DFT results

| compound | space group | system | theory | remark | result |
|---|---|---|---|---|---|
| Al1 Cu1 S1 Se1 | I212121 | holes | HSE06+SOC | - | Seebeck coefficient (1e+18 cm⁻³ doping, 600 K) 714 μV K⁻¹; Seebeck coefficient (1e+19 cm⁻³ doping, 600 K) 516 μV K⁻¹; Seebeck coefficient (1e+20 cm⁻³ doping, 600 K) 327 μV K⁻¹; Seebeck coefficient (1e+21 cm⁻³ doping, 600 K) 171 μV K⁻¹ |
| manganese(II) nitride | R-3c | - | r²SCAN+SOC | - | magnetocrystalline anisotropy coefficient 0.76 MJ/m³; MAE 0.085 meV per magnetic atom |
| Ba2 Bi1 Mg1 Sb1 | Cmc21 | missing Sb atom | DD-RSH-CAM | further charges may be stable | triple donor level (3+/2+) above E_v 0.08 eV; triple donor level (3+/2+) below E_c 1.17 eV; double donor level (2+/+) above E_v 0.62 eV; double donor level (2+/+) below E_c 0.63 eV; donor level (+/0) above E_v 1.23 eV; donor level (+/0) below E_c 0.02 eV |
| cubic SrTiO3 | Pm-3m | interstitial H | DD-RSH-CAM | The perfect crystal gains by a distortion that a defect or a carrier set off in another calculation, so it is probably unstable at 0 K, and these numbers are for the undistorted form | donor level (+/0) below E_c 0.26 eV |